Simulation summary

Compound & Space group & System & Method & Remark & Result \\
\hline
TiNbZn2 & P4/mmm & - & SCAN & doubtful: it includes the strain energy of another functional's geometry & formation energy -0.23 eV per atom \\
orthorhombic WMoPtNi & Pmmm & - & PET-OMat-S (machine-learned potential) & - & bulk elastic modulus 252 GPa \\
rhombohedral ordered Ga$_{0.25}$Al$_{0.75}$As$_{0.75}$Sb$_{0.25}$ & R3m & - & GGA-PBEsol & - & transverse sound velocity v$_t$ of the polycrystalline aggregate 2.941 km s⁻¹; Debye characteristic temperature from elastic data 336.3 K \\
hexagonal antiperovskite Ba$_3$NBi & - & using the Ba$_3$NSb cell parameters & HISS & - & calculated energy gap 1.68 eV \\
Mg2CdHgTe4 & I-4 & - & HISS+SOC & - & calculated smallest direct gap 2.019 eV; harmonic mean of the directional hole effective masses 0.273 m_0; isotropic shear modulus μ (Hill approximation) 15.05 GPa; Hill Young's modulus E$_H$ 40.23 GPa; stiffness matrix element C11 53.06 GPa; stiffness matrix element C12 34.65 GPa \\
Ba2LuPO6 & Fm-3m & - & TASK & - & calculated smallest direct gap 6.255 eV \\
triclinic Bi$_3$SbNb$_4$O$_{16}$ & P1 & - & r2SCAN meta-GGA & - & volume per atom 13.8 Å³/atom \\
orthorhombic Cs$_2$PbClI$_2$Br$_3$ & Fmm2 & - & BLYP & doubtful: it includes the strain energy of another functional's geometry & alloy formation enthalpy from the I4mm parent compounds Cs$_2$PbClBr$_5$ and Cs$_2$PbClI$_5$ 0.139 meV per atom \\
rhombohedral ordered Si$_{0.5}$Ge$_{0.5}$ & R$\bar{3}$m & +2% isotropic strain within the (11$\bar{2}$0) plane & PET-OMat-S (machine-learned potential) & - & volume per atom 22.7 Å³/atom \\
tetragonal Ta$_2$WAl & P4/mmm & - & optB88-vdW & - & N(E) within ~0.2 eV of E$_F$ 0.567 states/eV per atom; average band velocity magnitude at E$_F$ 3.663 10⁵ m/s \\
tetragonal FePdPt$_2$ & P4/mmm & - & r2SCAN meta-GGA & - & calculated energy gap 0.00 eV \\
monoclinic Co$_2$NiSi$_3$P$_6$ & C2 & - & r2SCAN meta-GGA & - & lowest zone-center optical phonon frequency (negative if imaginary) 70.72 cm^-1 \\
MgZrNi2 & Amm2 & - & r2SCAN meta-GGA & - & volume per atom 15.8 Å³/atom \\
ZrAl3-type Pd$_3$In & - & +1% isotropic strain within the (100) plane & GGA-PBEsol & - & lowest zone-center optical phonon frequency (negative if imaginary) 97.21 cm^-1 \\
BeMn4Se2Te3 & Cm & - & r2SCAN meta-GGA & not the ground state & lowest zone-center optical phonon frequency (negative if imaginary) 36.63 cm^-1 \\
monoclinic LaLuS$_2$F$_2$ & C2/m & - & GGA-PBEsol & - & formation energy -2.97 eV per atom \\
tetragonal SrLi$_2$SiTe$_4$ & I$\bar{4}$2m & +0.8% isotropic strain within the (001) plane & GGA-PBEsol & - & lowest zone-center optical phonon frequency (negative if imaginary) 47.32 cm^-1 \\
monoclinic ordered Cd$_{0.25}$Zn$_{0.75}$Se$_{0.5}$Te$_{0.5}$ & Pm & - & GGA-PBEsol & - & effective mass of electrons 0.07 m_0 \\
orthorhombic ordered Cd$_{0.75}$Zn$_{0.25}$Te & Pmm2 & - & Stillinger-Weber (force field) & - & bulk elastic modulus 45 GPa \\
tetragonal HfZrCN & P4/mmm & - & SCAN & doubtful: it includes the strain energy of another functional's geometry & formation energy -1.57 eV per atom \\
trigonal InAl$_5$N$_6$ & P31m & - & GGA-PBEsol & - & lowest zone-center optical phonon frequency (negative if imaginary) 168.2 cm^-1; isotropic average of the lattice thermal conductivity tensor at 300 K 76.96 W/(m·K); lattice thermal conductivity parallel to c (300 K) 81.94 W/(m·K); average lattice thermal conductivity of the isotopically pure crystal at 300 K 77.18 W/(m·K) \\
MgZnTe2 & I-42d & -0.5% biaxial strain in the (110) plane & HSE06 hybrid DFT & - & calculated smallest direct gap 2.711 eV; strain energy E$_s$ 0.358 meV per atom; half-trace of the in-plane stress tensor (compression negative) -0.366 GPa \\
trigonal B$_2$NP & P3m1 & - & HSEsol & - & calculated smallest direct gap 1.886 eV; harmonic mean of the directional hole effective masses 0.311 m_0; isotropic shear modulus μ (Hill approximation) 212.3 GPa; Hill Young's modulus E$_H$ 491.9 GPa; stiffness matrix element C11 511.2 GPa; stiffness matrix element C12 95.04 GPa \\
pyrite ferrous disulfide & Pa$\bar{3}$ & at 10 GPa & HSE06 hybrid DFT & - & calculated smallest direct gap 2.135 eV \\